compound & symmetry & system & theory & remark & density of states within about 0.4 eV of the Fermi energy [states/eV per atom] \\
\hline
C$_2$Ti$_3$V & #194 & neutral N at an interstitial site, 48-atom cell & HSE & doubtful: the cells may differ in a second way, such as a distortion that only some of them made, so their differences needn't come from the stated change & 0.413 \\